Calculated properties

r2SCAN meta-GGA gives PdAgLiF5 (C2/c, monoclinic) an energy above the convex hull of 28 meV atom⁻¹, a cohesive energy (E_coh) of 3.45 eV per atom and a ρ of 4.65 g/cm³.

r2SCAN+rVV10 predicts that BaRhBi (C2/m) has a C11 of 63.1 GPa, a C12 of 34.2 GPa, a C13 of 24.7 GPa, a C22 of 102 GPa, a C23 of 33.8 GPa and a C33 of 55.6 GPa.

HSE06 hybrid DFT predicts that AlFr3F6 (Fm-3m, cubic) has a calculated lowest direct bandgap of 7.80 eV, a bandgap calculated with spin–orbit coupling (SOC) of 7.59 eV and a calculated minimum direct band gap with spin-orbit coupling of 7.70 eV.

r2SCAN meta-GGA predicts that InMgBa (Pnma, orthorhombic) has a plasma frequency ω_p of 2.60 eV, a square root of the mean-square Fermi velocity of 2.96 ×10⁵ m/s, an electrical resistivity times electron MFP of 23.7 ×10⁻¹⁶ Ω m², an ω_p,min of 2.40 eV, a ħω_p (max) of 2.92 eV and a ρλ along the most favorable axis of 18.6 ×10⁻¹⁶ Ω m².

r2SCAN meta-GGA predicts that Sn3IrRu2Mg3 (P-62m, hexagonal) has an interband imaginary permittivity ε″ at 0.5 eV of 55, an interband imaginary permittivity ε″ at 0.75 eV of 61, an interband imaginary permittivity ε″ at 1 eV of 32, an interband imaginary permittivity ε″ at 1.25 eV of 16, an interband imaginary permittivity ε″ at 1.5 eV of 17 and an interband imaginary permittivity ε″ at 2 eV of 14.

r2SCAN meta-GGA gives Ga2Cu2Ba3 (C2/m, monoclinic) a d_NN(Ga–Ga) of 2.48 Å, a d_NN(Cu–Ga) of 2.49 Å and a d_NN(Ba–Cu) of 3.16 Å.

r2SCAN+rVV10 gives PaSrK2Se4 (P2/m, monoclinic) an average atomic basin volume of potassium from Bader analysis of 21.9 Å³, an average atomic basin volume of strontium from Bader analysis of 19.2 Å³, an average atomic basin volume of protactinium from Bader analysis of 22.0 Å³ and an average atomic basin volume of selenium from Bader analysis of 40.9 Å³.

r2SCAN meta-GGA gives Hf3Ag2In3 (Immm) an interband imaginary permittivity ε″ at 0.5 eV of 45, an interband imaginary permittivity ε″ at 0.75 eV of 35, an interband imaginary permittivity ε″ at 1 eV of 32, an interband imaginary permittivity ε″ at 1.25 eV of 26, an interband imaginary permittivity ε″ at 1.5 eV of 24 and an interband imaginary permittivity ε″ at 2 eV of 23.